DFT results

Within BEEF-vdW on rev-vdW-DF2 geometries, an ordered monolayer of the thiol C11H24S (R-SH → RS* + ½ H2, R = undecyl) on bare Al(111) surface (4.15 molecules/nm², 2 per cell) (remark: not checked against measurements) is found to have a substrate work function before coating of 4.27 eV.
An O atom (bonded to 1 In and 3 Zn at 1.93 to 2.18 Å) in amorphous In-Zn oxide (In:Zn = 1:2) (defect-free, quenched sample 5) was studied in r²SCAN with semicore states (remark: such values missed their lab check; a learned potential made the glass), where its ¹⁷O NMR quadrupolar coupling parameter C_Q equals -2.84 MHz.
Within r²SCAN, the (110) surface of VC in Fm-3m (16.1 Å slab, with a stepped cut in a cell of 4.14 × 5.86 Å, for the outermost C atom) (remark: r2SCAN probably overstates the clean faces' magnetism; the slab has begun to turn into another phase) is found to have a net Bader charge of -1.45 e and a minimum C-V distance of 2.049 Å.
Within GGA-PBEsol, Bi_Mo at the 71° mixed 1/2⟨111⟩ dislocation in Mo in Im3̄m (1/2⟨111⟩(110) slip system, dislocation line along ⟨111⟩, one defect every 8.1 Å along the dislocation) (remark: the same calculation in r2SCAN missed its lab check in other metals) is found to have a binding energy to the dislocation (positive = attractive) of 1.50 eV.
Within r²SCAN+rVV10, the reaction PH2* + H* → PH* + H2(g) (elimination from an adsorbed fragment; the group's H leaves with the other site's H) at a threefold atom at the trench's edge and the dimer atom that it bears (Ga-PH2 and As-H) on otherwise pristine GaAs(001)-(2×4)β2 (A = 2.55 nm² per surface cell) is found to have a d(H–H) at the TS (bond formed) of 0.82 Å, a TS bond length of the P–H bond that is cleaved of 1.99 Å, a TS bond length of the As–H bond that is cleaved of 2.33 Å and a lower bound on the size of the imaginary frequency along the reaction coordinate at the TS of 242 1/cm.
The etch reaction MgF2(s) + 2 Htfac(g) → Mg(tfac)2(g) + 2 HF(g) (tfac = trifluoroacetylacetonate) of crystalline MgF₂ in P42/mnm was studied in ωB97M-V//r²SCAN+rVV10 (remark: only r2SCAN+rVV10 has a lab check's verdict), where its overall reaction energy per atom removed equals 2.43 eV.
Within HSE06, a Mn–Sn defect pair (Mn_Ga–Sn_Ga) in wurtzite GaN in P6₃mc (net spin moment: 4 μB for charge +1, 5 μB for charge 0) is found to have a mass-weighted displacement ΔQ between charge states +1 and 0 of 1.43 amu^½ Å and a maximum ionic displacement between the +1 and 0 charge states of 0.16 Å.
An In atom (bonded to 5 O; 3.38 Å from the defect) at an O vacancy with one H 2.7 Å away (charge -1; as H on metal; the missing O was bonded to 4 Zn; the metals nearest to the vacant site are Zn at 1.6 Å, Zn at 1.7 Å, Zn at 1.7 Å, Zn at 2.8 Å and Zn at 3.1 Å) in In-Zn-O in the amorphous phase (In:Zn at. ratio 1:5) was studied in HSE06 on r²SCAN geometries (remark: such values missed their lab check, which had only other elements; a learned potential made the glass; metals trap two of the electrons, and in HSE06 such forms are almost never as stable as charge +1), where its ¹¹⁵In nuclear quadrupole coupling constant (C_Q) equals 388 MHz.
Within HSE06, N on O's site near the interface of amorphous Al2O3 on amorphous In3GaZn2O8 (6.9 Å into the amorphous In3GaZn2O8 from interface 1, at a site bonded to 1 Ga + 1 In + 2 Zn) (remark: one site in one model) is found to have an integrated spin density in charge state +2 of 1 μB, a minimum bond length at the N atom (N–O bond), charge state +2 of 1.326 Å, an IAO charge of the N atom, charge state +2 of -0.66 e and a largest Hirshfeld atomic magnetic moment, on N, in charge state +2 of 0.61 μB.
V_O with 2 added H near the a-ZrO₂/a-SiO₂ interface (1.2 Å from interface 1 on the amorphous ZrO₂ side) was studied in HSE06 (remark: one site in one model; a metastable level; the passivant doesn't stay bonded at the defect; this method missed its lab check), where its +3/+2 trap level above the valence band edge of amorphous ZrO₂ equals 1.98 eV.
A Mg–Ti defect pair (Mg_Si–Ti_Si) in β-Si₃N₄ (net spin moment: 1 μB for charge +1, 0 μB for charge 0) was studied in HSE06 + one-dimensional multiphonon theory (remark: from an extrapolated curve; such values missed their lab check badly, and real capture can be far faster), where its direct NMP hole capture cross section, 300 K, charge state 0 equals 6.2e-15 cm², its direct NMP hole capture cross section, 150 K, charge state 0 equals 7.1e-15 cm², its direct NMP hole capture cross section, 450 K, charge state 0 equals 6.8e-15 cm², its direct multiphonon rate coefficient for hole capture at room temperature into the defect with initial charge q = 0 equals 7.2e-08 cm³/s and its activation energy of the hole capture cross section near 300 K for charge state 0 equals 0.00 eV.
A Li–Li defect pair (Li_Ga–Liᵢ) in monoclinic Ga₂O₃ (charge 0, spin 1/2, on the Ga site with 4 O at a mean 1.84 Å, about C1 symmetry, nucleus: Li with 4 O at 1.79 to 2.10 Å, 1 Li at 2.24 Å and 1 Ga at 2.54 Å, part of the defect, 1.9 Å from the atom with the most spin) was studied in HSE06 (remark: a lower, rearranged state exists), where its isotropic HFCC of ⁷Li equals -1.20 MHz, its lithium-7 axial hyperfine parameter (A∥ − a_iso)/2 equals 3.27 MHz, its quadrupole coupling constant χ(⁷Li) equals -0.28 MHz, its asymmetry of the EFG tensor equals 0.60 and its Voronoi spin population of the atom equals 0.001 electrons.
Within GGA-PBEsol, randomly placed interstitial O atoms in Mo3Si in Pm-3n (6.2 per 100 lattice sites) (remark: the interstitials may not be on their most stable site; not fully relaxed) is found to have a d_min(O–O) of 2.35 Å, a shortest O–Si distance of 1.68 Å, a shortest O–Mo distance of 2.00 Å, a d_min(Si–Si) of 3.59 Å, a shortest Si–Mo distance of 2.48 Å and a d_min(Mo–Mo) of 2.27 Å.
A Mg–Zr defect pair (Mg_Al–Zr_Al) in wurtzite AlN in P6₃mc (charge 0, atom: N with 2 Al at 1.86 Å, 1 Zr at 1.99 Å and 1 Mg at 2.07 Å, 2.0 Å from the defect) was studied in r²SCAN, where its ground-state Bader charge of N equals -2.11 e and its change in N Bader charge relative to the perfect crystal equals 0.29 e.
polar orthorhombic (Pca21) ZrO2 with Ca on 6.25% of the cation sites and Ta on 12.5% of the cation sites (stress-free, one quasi-random Zr26Ta4Ca2O64 cell, uniform polarization reversal with oxygen crossing the cation planes, through Pbcm) was studied in r²SCAN (remark: not checked against measurements), where its switching barrier Eb equals 140.9 meV per formula unit, its energy of the switched state relative to the initial state, with the dopant sites unchanged equals 3.5 meV per formula unit and its ½ΔP on switching, c-axis component equals 70.4 μC cm⁻².
Within vdW-DF2, an otherwise clean Re(0001) slab with adsorbed Hf(N(CH3)2)4 (non-dissociative adsorption, θ = 0.95 nm⁻²) is found to have a shortest N(adsorbate)-Re(surface) bond length of 2.47 Å.
An O atom (bonded to 2 In and 1 Ga at 1.82 to 2.24 Å) in In-Ga-O in the amorphous phase (In:Ga at. ratio 1:2) (pristine structure from quench run 3) was studied in LAK on r²SCAN geometries (remark: such values missed their lab check; a learned potential made the glass), where its ¹⁷O NMR quadrupolar coupling parameter C_Q equals 5.09 MHz.
Ru(dmpd)2 adsorbed on Ru(10-15) precovered with 5.9 CO per nm² (1.69 nm² cell, dmpd: 2,4-dimethylpentadienyl) was studied in rev-vdW-DF2, where its shortest Ru-Ru bond length at the adsorbate/surface interface equals 2.71 Å, its shortest adsorbate-to-substrate C–Ru bond distance equals 2.15 Å, its shortest adsorbate-to-substrate H–Ru bond distance equals 1.91 Å, its longest Ru–C bond in the adsorbed species equals 2.28 Å, its r_max(C–C), adsorbate-internal bonds equals 1.52 Å and its C–H bond distance in the adsorbate equals 1.21 Å.
Within HSE06 on r²SCAN+rVV10 geometries, In-Gd co-doped wurtzite AlN with 12.5% In and 12.5% Gd on the cation sites (relaxed lattice parameters and positions (zero stress), one Al₃₆In₆Gd₆N₄₈ SQS, no configurational averaging) (remark: this method missed its lab check; 4f levels left out) is found to have a calculated Eg (counting any defect levels) of 3.8 eV.
an interstitial O defect in the near-interface region of an amorphous Al₂O₃/bixbyite In₂O₃(001) stack (0.0 Å into the amorphous Al2O3 from interface 2, bonded to 1 Al + 1 In + 1 O at charge +2, bonded to 4 In at charge -2) was studied in r²SCAN (remark: one site in one model; the defect moves or rebonds away from this site; its depth differs with its charge; the same calculation in HSE06 missed its lab check), where its spacing of the (q/q−1) and (q+1/q) charge transition levels, U_eff = ε(q/q−1) − ε(q+1/q), at q = 0 equals 1.38 eV and its spacing of the (q/q−1) and (q+1/q) charge transition levels, U_eff = ε(q/q−1) − ε(q+1/q), at q = -1 equals -0.43 eV.
Within transition-state theory with Eckart tunneling on PBE0-D3(BJ)//ωB97X-D3(BJ), the vapor-phase ligand metathesis of ReF₆ with Al(CH₃)₂Cl giving ReClF₅ and Al(CH₃)₂F (remark: not checked against measurements; overstated, as the saddle lies below the reactants; strong spin-orbit coupling is left out) is found to have a decadic logarithm of the reaction rate constant in cm³ per molecule per second at 100 °C in the high-pressure limit of -16.5, a decadic logarithm of the reaction rate constant in cm³ per molecule per second at 200 °C in the high-pressure limit of -16.3, a decadic logarithm of the reaction rate constant in cm³ per molecule per second at 300 °C in the high-pressure limit of -16.1 and a decadic logarithm of the reaction rate constant in cm³ per molecule per second at 400 °C in the high-pressure limit of -15.9.
Ge in place of one Si atom 5.0 Å below the Si/Ti-terminated TiSi(210) surface (axes b < c < a) was studied in BEEF-vdW on rescaled rev-vdW-DF2 geometries (remark: the same calculation in rev-vdW-DF2 missed its lab check on pure metals), where its substitutional energy of Ge at the Si site (μ_Ge and μ_Si from the pure solids) equals 0.50 eV.
Within HSE06, As on Si's site next to S on O's site in alpha-quartz SiO2 in P3221 (charge 0, spin 1/2, about C1 symmetry, nucleus: O with 1 Si at 1.62 Å and 1 As at 1.75 Å, 3.03 Å from the atom with the most spin) is found to have a site-projected net spin of p character (PAW sphere) of 0.005 electrons.
An O atom (bonded to 1 Ga and 3 Zn; 3.70 Å from the defect) at interstitial H (charge -1; as a hydroxyl; nearest metals Ga at 2.5 Å, Zn at 2.6 Å, Zn at 2.7 Å, Zn at 2.8 Å and Ga at 2.8 Å) in Ga-Zn-O in the amorphous phase (Ga:Zn at. ratio 1:2) was studied in r²SCAN (remark: such values missed their lab check; a learned potential made the glass; metals trap two of the electrons, and in HSE06 such forms are almost never as stable as charge +1), where its ¹⁷O NMR quadrupolar coupling parameter C_Q equals -2.73 MHz and its asymmetry ηQ of the quadrupole coupling tensor equals 0.48.
Within r²SCAN, a F–H defect pair (F_O–Hᵢ) in alpha-SnO (net charge +2 e) is found to have a net Bader charge of one oxygen atom located 3.3 Å from the centre of the defect of -1.30 e, a net Bader charge of one oxygen atom located 3.4 Å from the centre of the defect of -1.31 e, a q_Bader(Sn) averaged over 2 atoms 3.5 Å from the defect center of 1.34 e, a net Bader charge of one oxygen atom located 3.6 Å from the centre of the defect of -1.31 e, a net Bader charge of one tin atom located 3.6 Å from the centre of the defect of 1.32 e and a net Bader charge of one tin atom located 3.8 Å from the centre of the defect of 1.32 e.
Within r²SCAN ΔSCF on r²SCAN+rVV10 geometries, an N atom (in C9H17N2Zr; bonded to 2 C and Zr, and to Zn of the surface; one of 2 alike) of the adsorbed product of the step ZrCp(NMe2)3 → Zr(C5H5)(NMe2)2* + NMe2* on adsorbate-free wurtzite-type ZnO(101̄0) (adsorbed at an areal density of 0.75/nm²) (remark: not checked against measurements; the product may have lower forms) is found to have a ΔBE N 1s vs. isolated ZrCp(NMe2)3 molecule (N bonded to 2 C and Zr, 3-atom average) of 0.84 eV, an initial-state part of the N 1s shift (relative to N bonded to 2 C and Zr in gaseous ZrCp(NMe2)3, a mean over 3 such atoms) of 1.92 eV and a final-state (screening) part of the N 1s shift (relative to N bonded to 2 C and Zr in gaseous ZrCp(NMe2)3, a mean over 3 such atoms) of -1.08 eV.
an Al vacancy near the interface of Si3N4 on the polar faces of Al0.25Ga0.75N (1.4 Å into the Al0.25Ga0.75N from interface 2, the N face, (000-1), of Al0.25Ga0.75N against Si3N4, at a site bonded to 4 N) was studied in TASK (remark: one site in one model; includes a wider rearrangement of the stack; not converged with the cell's size; a broken-symmetry spin state; the same calculation in HSE06 missed its lab check), where its spacing of the (q/q−1) and (q+1/q) charge transition levels, U_eff = ε(q/q−1) − ε(q+1/q), at q = -1 equals -0.59 eV.
the W monomer on a monolayer of Cu strained pseudomorphically to Ir(111) was studied in GGA-PBEsol (remark: the same calculation in r2SCAN+rVV10 missed its lab check on metal adatoms; the adatom is metastable, as it's lower once it enters or rearranges the surface; it's partly embedded in the top layer; the added element's arrangement is assumed), where its adsorption energy relative to the free atom (negative = bound) equals -6.083 eV.
The reaction C2H5* + H* → C2H6(g) (recombinative desorption) at an adatom and the nearest rest atom (N-C2H5 and In-H) on otherwise H-covered InN(0001)-2×2 with N adatoms (1.30 nm² cell) was studied in r²SCAN+rVV10, where its qB(reacting In, TS) equals 1.43 e, its qB(reacting N, TS) equals -1.25 e, its qB(reacting H, TS) equals -0.32 e and its qB(reacting C, TS) equals 0.04 e.
A Sc–H defect pair (Sc_Hf–Hᵢ) in ordered Hf₀.₅Zr₀.₅O₂ in Pc (ordered alloy, lowest-energy configuration for each charge state) was studied in DD-r²SCAN (remark: not checked against measurements), where its relaxation volume in charge state 0 equals 1.6 Å3, its biaxial strain coefficient of the formation energy, (001) plane, tensile strain positive, charge state q = 0 equals -14 meV/% and its strain derivative of the defect formation energy under uniaxial tension along [100], charge state 0 equals -5 meV/%.
Within r²SCAN+rVV10, the reaction Zr-O + HBr → Zr-Br + H-O of one molecule with one Zr-O bond in Zr₂Al₂O₇ (amorphous) (single typical site, bond length 2.19 Å, first shell of target Zr: 7 O, of leaving O: 1 Al and 3 Zr, angles to the bond at O: 101°, 105°, 114°) (remark: this method missed its lab check on reaction energies; a learned potential made the glass; other bonds change too; the search is unsure in glasses with a metal; the attacked bond doesn't fully break) is found to have an E(product) − E(empty glass) − E(free molecule) of 3.40 eV.
Within LAK on r²SCAN geometries, Zn₂SnO₄ (P₄₁₂₂) containing 7.7×10²⁰ cm⁻³ substitutional Ce on Zn sites (3.12% site fraction) (ordered neutral dopants, site CN = 4 (O neighbors), undoped-host lattice (r2SCAN), w/o SOC) (remark: not checked against measurements; the relaxation didn't fully converge) is found to have an EF − EC (rigid-band approximation, undoped host at the same electron concentration) of 0.945 eV and a N(EF) of the undoped host with rigid bands filled to the same electron concentration of 1.5e+21 per eV per cm³.